Simulation summary

Task: estimate the DFT-PBEsol result for triclinic SrBaGeTe5 (P1).
Answer: average bond length from Sr to its 10 closest atoms 3.662 Å